Calculations on magnesium zinc oxide (MgZnO2) [I4_1/amd] (-2.4% strain applied along the [001] axis) with PBEsol yield an average volume per atom of 9 Å³ per atom.
Calculations on lead mercury tin sulfide (Pb3HgSn2S6) [C2/m] with HSE06 yield a calculated direct band gap of 0.764 eV.
Calculations on tantalum germanide (Ta2Ge) [I4/mmm] with LDA yield an average volume per atom of 16 Å³ per atom.
Calculations on intermetallic FePt2Pd [P4/mmm] with PBEsol (remark: not the ground state; without LO-TO splitting) yield an ω_max(Γ) of 263 cm-1.
Calculations on HfSH2 [R3m] with r2SCAN yield an average volume per atom of 11 Å³ per atom.
With LDA, we obtain for Rb4Br2IClF4 [Amm2] a heat of formation of -2.2 eV/atom.
Calculations on lanthanum nickel germanide (LaNi4Ge) [Cmmm] with r2SCAN yield a cell parameter a of 5.172 Å, a b-axis lattice constant of 8.408 Å, a unit cell dimension c of 4.013 Å, a density of 8.493 g/cm³, a mean nearest-neighbour distance of 2.513 Å and an average nearest-neighbor distance around Ge (CN = 8) of 2.456 Å.
With r2SCAN, we obtain for intermetallic LaTiIr2Ga [I-4m2] a heat of formation of -0.9 eV/atom.